crystal & method & remark & result \\
\hline
lead atom replacing selenium in a free-standing 2H-MoSe2 monolayer & rev-vdW-DF2 & not checked against measurements & formation energy when neutral (from fcc Pb and solid Se) 2.54 eV \\
P substituting for S in an isolated 2H-MoS2 monolayer biaxially compressed by 2% & rev-vdW-DF2 & a lower bound, as the guest's own compounds aren't counted; not checked against measurements & formation energy when neutral (Mo-rich, with P from black P) 0.73 eV; formation energy when neutral (S-rich, with P from black P) 2.05 eV \\
freestanding 2H-phase WSe2 monolayer with one W atom replaced by Mo under 4% in-plane biaxial tension & rev-vdW-DF2 & not checked against measurements & formation energy when neutral (from bcc Mo and bcc W) -0.40 eV \\
Mo interstitial impurity inside a free-standing trigonal-prismatic (2H) WS2 monolayer & HSE & the same atoms are lower as another defect; not checked against measurements & formation energy when neutral (from bcc Mo) 5.31 eV \\